Calculated properties

Within HSE, tetragonal cesium thallium fluoride (Cs<sub>2</sub>TlF<sub>5</sub>) [P4/mmm] is found to have a mean atomic volume of 25.4 Å3/atom.
Within HSE, cubic rubidium silver lanthanum bromide (Rb<sub>2</sub>AgLaBr<sub>6</sub>) [Fm-3m] is found to have a mean atomic volume of 38.4 Å3/atom.
orthorhombic sodium copper phosphide (NaCu<sub>2</sub>P) [Cmcm] was studied in GGA-PBEsol, where its enthalpy of formation equals -0.23 eV/atom.
Within HSE, triclinic ClO<sub>2</sub>F [P1] is found to have a theoretical electronic band gap of 5.40 eV.
trigonal cesium lithium chromium fluoride (Cs<sub>2</sub>LiCrF<sub>6</sub>) [P-3m1] was studied in r2SCAN+U, where its theoretical electronic band gap equals 4.29 eV.
Within r2SCAN+U, orthorhombic magnesium platinum oxide (MgPt<sub>3</sub>O<sub>6</sub>) [Cmmm] is found to have a theoretical minimum direct band gap of 0.56 eV.
Within r²SCAN, orthorhombic lanthanum nickel arsenide (LaNi<sub>5</sub>As<sub>3</sub>) [Cmcm] is found to have a net spin moment of 0.00 μB per atom.
tetragonal ordered Mg<sub>0.5</sub>Zn<sub>0.5</sub>Te [I-42d] was studied in r²SCAN, where its mean atomic volume equals 31.1 Å3/atom.
trigonal In<sub>2</sub>CaAsP [P-3m1] was studied in r2SCAN+rVV10, where its net spin moment equals 0.00 μB per atom.
Within r²SCAN, cubic Cm<sub>2</sub>Ti<sub>2</sub>O<sub>7</sub> [Fd-3m] is found to have an enthalpy of formation of -3.48 eV/atom.
VMoBr6 [P42/m] was studied in a test of r2SCAN+U+rVV10's magnetic order (no splitting calculated), where its average altermagnetic spin splitting (HSE06) equals 0.000 eV.
monoclinic MnNaSi<sub>2</sub>O<sub>6</sub> [C2/c] was studied in r2SCAN+rVV10, where its bulk modulus B equals 131 GPa.